Calculated properties

TaAu (#129), uniaxial strain ε = -2.4% along [100] | DFT-HSE06 | density of states within about 0.2 eV of the Fermi level 0.604 states/eV per atom | mean Fermi velocity 5.313 10⁵ m/s | uniaxial stress, positive in tension -5.080 GPa